{"formula": "Ba2SrH4(CN2)", "sg": "No. 127", "xc": "r2SCAN meta-GGA", "shear modulus [GPa]": 22, "Young's modulus [GPa]": 57}
{"formula": "Sr4ON", "sg": "No. 10", "xc": "r2SCAN meta-GGA", "shear modulus [GPa]": 14, "Young's modulus [GPa]": 37}
{"formula": "TaMo7Ge4Si12(112)", "sg": "No. 123", "xc": "r2SCAN meta-GGA", "surface energy [J/m²]": 2.17}
{"formula": "TiGe2O6", "sg": "P42/mnm", "xc": "r2SCAN meta-GGA", "density [g/cm³]": 5.50, "energy above competing phases [meV/atom]": 34, "cohesive energy [eV/atom]": 5.56}